Simulation summary

MgZnSiAl2 (space group I4mm), +3% uniaxial strain along [110], other dimensions held by vdW-DF2 => average DOS within approximately ±0.2 eV of the Fermi level 0.324 states/eV per atom
SnCd4Se4Te (space group R3m), on the lattice of SnGe4Se4Te by LDA => average DOS within approximately ±0.2 eV of the Fermi level 0.150 states/eV per atom
intermetallic HfTiAg3 (space group P4mm) by r2SCAN => average DOS within approximately ±0.2 eV of the Fermi level 0.377 states/eV per atom, spin polarisation near the Fermi level -0.72 %, maximum site-projected spin moment 0.618 Bohr magnetons
intermetallic RhRu7 (space group Fm-3m) by WC => average DOS within approximately ±0.2 eV of the Fermi level 1.018 states/eV per atom
TaS2 (space group Fmm2) by r²SCAN+D3(BJ) => average DOS within approximately ±0.2 eV of the Fermi level 0.748 states/eV per atom, average vF 2.693 10⁵ m/s
O (space group I4/mmm), at 6 GPa by optB88-vdW => average DOS within approximately ±0.2 eV of the Fermi level 0.378 states/eV per atom, average vF 5.655 10⁵ m/s
intermetallic Ru3Ni2Cu (space group P3m1) by r2SCAN => average DOS within approximately ±0.2 eV of the Fermi level 1.000 states/eV per atom
Fe3Sn2Ge (iron tin germanide) (space group P6/mmm), spins parallel by r²SCAN+SOC => average DOS within approximately ±0.2 eV of the Fermi level 0.528 states/eV per atom, maximum site-projected spin moment 2.385 Bohr magnetons, max. abs. orbital moment on a single atom 0.046 Bohr magnetons
LaPd2Sb (lanthanum palladium antimonide) (space group Fm-3m) by GW (G₀W₀@PBEsol) => average DOS within approximately ±0.2 eV of the Fermi level 0.313 states/eV per atom, average vF 6.192 10⁵ m/s
MoFeGaC (molybdenum iron gallium carbide) (space group P-3m1) by r2SCAN => average DOS within approximately ±0.2 eV of the Fermi level 0.556 states/eV per atom, spin polarisation near the Fermi level -50.91 %, GH 78.44 GPa, E_Hill 207.2 GPa, second-order elastic constant C11 265.5 GPa, second-order elastic constant C12 123.2 GPa
Rh5InAl4 (space group P4/mmm) by r²SCAN+rVV10 => average DOS within approximately ±0.2 eV of the Fermi level 0.263 states/eV per atom
intermetallic Al3Cu2Co2 (space group C2/m) by PBEsol+SOC => average DOS within approximately ±0.2 eV of the Fermi level 0.627 states/eV per atom
PdPtCu2O4 (palladium platinum copper oxide) (space group P2/m), -3% uniaxial strain along [001] by LDA => average DOS within approximately ±0.2 eV of the Fermi level 0.698 states/eV per atom, uniaxial stress (tension positive) -9.019 GPa
CoPdAuAgSn4 (space group Cm) by HISS => average DOS within approximately ±0.2 eV of the Fermi level 0.334 states/eV per atom
intermetallic CoCu (space group C2) by rSCAN => average DOS within approximately ±0.2 eV of the Fermi level 0.573 states/eV per atom, spin polarisation near the Fermi level -52.50 %, maximum site-projected spin moment 1.834 Bohr magnetons
intermetallic V2Pt3 (space group Immm), at 4.5 GPa by r2SCAN => average DOS within approximately ±0.2 eV of the Fermi level 0.778 states/eV per atom